Simulation summary

monoclinic PtPd₃Te₄Se₄ (Cm) was studied in HSE06+D3(BJ) (remark: doubtful: it includes the strain energy of another functional's geometry), where its heat of formation equals -0.4 eV atom⁻¹. Within LDA, orthorhombic AuAsSe (Pca2₁) (remark: doubtful: it includes the strain energy of another functional's geometry) is found to have a heat of formation of 0.1 eV atom⁻¹. rhombohedral Sr₂P (R3̄m) was studied in vdW-DF (remark: doubtful: it includes the strain energy of another functional's geometry), where its heat of formation equals -1.0 eV atom⁻¹. Within LDA, orthorhombic SrRu₂Ge₂ (Fddd) (remark: doubtful: it includes the strain energy of another functional's geometry) is found to have a heat of formation of -0.5 eV atom⁻¹. Within vdW-DF3-opt1, B19 WIr (Pmma) (remark: doubtful: it includes the strain energy of another functional's geometry) is found to have a heat of formation of -0.3 eV atom⁻¹. Within PBEsol, CoPtNiAl (R3m) is found to have a heat of formation of -0.2 eV atom⁻¹. Within HSE06, rhombohedral ordered Cs₀.₂₅Rb₀.₇₅Au (R3̄m) is found to have a heat of formation of -0.2 eV atom⁻¹. Within WC, rhombohedral Ba₂NiZn (R3m) is found to have a heat of formation of -0.1 eV atom⁻¹.